First-principles data

CrPd9Cu2 in P4/mmm, tetragonal / r²SCAN / volume 14 Å³ per atom
SrCa3Cu2O6 in Cm, monoclinic / r2SCAN+U / field gradient Vzz (Sr) 1.70 ×10²¹ V/m² / field gradient's asymmetry (Sr) 0.14 / quadrupole coupling size (Sr) 12.6 MHz / highest NQR line (Sr) 2.09 MHz
Ni9Ga2Sn in P4/mmm, tetragonal / r²SCAN / reflectance (450 nm) 59 % / reflectance (550 nm) 69 % / reflectance (633 nm) 68 % / reflectance (650 nm) 68 %
C10H17Cl5ORuS2 in P-1, triclinic / r2SCAN+rVV10 / theoretical band gap 2.8 eV
CaGa4S7 in Pmn21 / r²SCAN / electron density of states mass 0.52 m_e / effective density of conduction states at 300 K 9.4e+18 per cm³ / distance to the next conduction band 0.19 eV / hole mass 1.9 m_e / hole density of states mass 4.8 m_e / effective density of valence states at 300 K 2.7e+20 per cm³
Yb2Ag7 in Cmcm, orthorhombic / r²SCAN / mean Bader basin volume (Yb) 17.5 Å³ / mean Bader basin volume (Ag) 20.9 Å³
MnPd5Au2 in Pbam, orthorhombic / r²SCAN / states at Fermi level with spin-orbit coupling 0.56 per eV per atom
PdPtCu in I4mm, tetragonal / r²SCAN / plasma frequency 6.18 eV / rms Fermi velocity 4.11 ×10⁵ m/s / resistivity times mean free path 6.93 ×10⁻¹⁶ Ω m² / lowest plasma frequency 5.15 eV / highest plasma frequency 6.63 eV / resistivity times mean free path along best axis 6.06 ×10⁻¹⁶ Ω m²